Calculated properties

| Crystal | Case | Theory | Remark | Quadrupole coupling C_Q of ¹⁷O [MHz] |
|---|---|---|---|---|
| low-density amorphous structure of InGaZnO$_{4}$ at 5.24 grams per cubic centimetre | O atom (bonded to 2 In and 1 Ga; 2.65 Å from the defect) at an O vacancy holding one H (charge -1; as H on metal; the missing O was bonded to 1 In and 2 Zn; nearest metals Zn at 1.9 Å, In at 2.4 Å, Zn at 2.8 Å, Ga at 3.2 Å and Ga at 3.4 Å) | LAK on r2SCAN geometries | such values missed their lab check; a learned potential made the glass; metals trap two of the electrons, and in HSE06 such forms are almost never as stable as charge +1 | 2.67 |